{"formula": "GaCrNbO6", "sg": "P42nm", "xc": "HSE06", "largest sphere-integrated Cr moment magnitude [Bohr magnetons]": 1.73}
{"formula": "Sr2La4P3O2", "sg": "I4/mmm", "xc": "r2SCAN+rVV10", "remark": "metallic, and in good metals electrons carry most of the heat", "B/G ratio": 2.00, "vl [km s⁻¹]": 4.83, "transverse wave speed cT [km s⁻¹]": 2.65, "average sound velocity [km s⁻¹]": 2.95, "Debye temp. [K]": 301, "κL,min [W/(m·K)]": 0.66}